According to HSE06 on r2SCAN geometries, an O atom (bonded to 1 In, 1 Ga and 1 Zn; 2.77 Å from the defect) at interstitial H (charge -1; as a hydroxyl; nearest metals Ga at 2.4 Å, In at 2.6 Å, In at 2.7 Å, Ga at 2.7 Å and Ga at 2.9 Å) in amorphous InGaZnO4 of low density (5.53 g/cm³) (remark: such values missed their lab check; a learned potential made the glass; metals trap two of the electrons, and in HSE06 such forms are almost never as stable as charge +1) has an electric quadrupole coupling constant C_Q of the O-17 nucleus of 3.85 MHz.

At the LAK on r2SCAN geometries level, an O atom (bonded to 1 In, 1 Ga and 1 Zn at 1.80 to 2.11 Å) (the higher in coupling of 2 such) in non-crystalline In–Ga–Zn oxide with [In]:[Ga]:[Zn] = 3:2:1 (non-defective cell, melt-quench realization 2) (remark: such values missed their lab check; a learned potential made the glass) shows an electric quadrupole coupling constant C_Q of the O-17 nucleus of 4.27 MHz.

According to r2SCAN, an O atom (bonded to 1 In and 2 Ga; 2.95 Å from the defect) at an O vacancy holding one H (charge -1; as H on metal; the missing O was bonded to 3 Ga and 1 Zn; nearest metals Ga at 2.0 Å, Ga at 2.2 Å, Ga at 2.4 Å, Zn at 2.4 Å and Ga at 3.0 Å) in amorphous In-Ga-Zn oxide (In:Ga:Zn = 1:3:2) (remark: such values missed their lab check; a learned potential made the glass; it may ionize in a larger cell; metals trap two of the electrons, and in HSE06 such forms are almost never as stable as charge +1; includes a lasting rearrangement of the glass) has an electric quadrupole coupling constant C_Q of the O-17 nucleus of 5.49 MHz and an asymmetry η_Q of the quadrupole coupling tensor of 0.25.

According to HSE06 on r2SCAN geometries, an O atom (bonded to 3 In at 2.08 to 2.19 Å) in non-crystalline In–Ga–Zn oxide with [In]:[Ga]:[Zn] = 10:1:1 (non-defective cell, melt-quench realization 3) (remark: such values missed their lab check; a learned potential made the glass) has an electric quadrupole coupling constant C_Q of the O-17 nucleus of 6.10 MHz.